DFT results

With r²SCAN+rVV10, we obtain for the etch step PF3(g) → F (on 1 Hf) + PF2 (on 2 Hf and 1 O) (PF3 breaking its P-F bond) on bare monoclinic HfO2(-111) (1.31 nm² cell) (remark: not checked against measurements; the path starts from an adduct; the saddle covers only a later part of the step; the saddle covers only part of the step) a reverse barrier of 0.06 eV.